DFT results

Task: estimate the DFT-r2SCAN result for Al substituting for Si at the (110) twin boundary in MnP-type NiSi (substituting on the most open Si site, one solute atom per 0.68 nm²) (remark: not checked against measurements).
Answer: segregation energy relative to a substitutional site in bulk NiSi (negative = favorable segregation) 0.02 eV

Q: What does scalar-relativistic Hartree-Fock give for the Mn + Fe system (two neutral atoms in free space) (lowest potential curve found, separated-atom asymptote set to zero) (remark: not checked against measurements)?
A: The potential energy of interaction with the atoms 0.2 Å apart is 11824.2 eV, the potential energy of interaction with the atoms 0.25 Å apart is 7161.2 eV, the potential energy of interaction with the atoms 0.3 Å apart is 4592.4 eV, the potential energy of interaction with the atoms 0.35 Å apart is 3112.8 eV, the potential energy of interaction with the atoms 0.4 Å apart is 2206.8 eV and the potential energy of interaction with the atoms 0.45 Å apart is 1574.8 eV.